α-gallium(III) nitride, nearest-neighbor In_Ga–Cd_Ga pair, charge 0, spin 1/2, about Cs symmetry, nucleus: Ga with 4 N at 1.94 to 1.95 Å, 4.36 Å from the atom with the most spin, mean of 2 alike by r2SCAN on HSE06 geometries (remark: the isotropic part lacks core polarization; in a test radical the isotropic part was over 25% off the all-electron value) → isotropic ⁶⁹Ga hyperfine coupling a -12.9 MHz, axial ⁶⁹Ga hyperfine coupling b (A∥ = a + 2b) 0.56 MHz